Compound & Method & Remark & Energy barrier of the proposed pathway from the adsorbed reactant [eV] \\
\hline
MoO$_2$Br(a) → MoOBr(a) + O(a) on the Mo(321) facet & r2SCAN+rVV10//rev-vdW-DF2 & the same calculation in rev-vdW-DF2 missed its lab check; no saddle was found on the path & 0.55 \\
reaction CH2C* → CH2* + C* on Si-terminated hexagonal MoSi2(10-11) & r2SCAN+rVV10//rev-vdW-DF2 & the same calculation in rev-vdW-DF2 missed its lab check; no saddle was found on the path & 1.59 \\
dissociation of adsorbed Ru(CH$_3$C(O)CHC(CH$_2$)O) into Ru* and CH$_3$C(O)CHC(CH$_2$)O* on Ru(10$\bar{1}$5) & rev-vdW-DF2 & this method missed its lab check; no saddle, and the path may rise further & 1.05 \\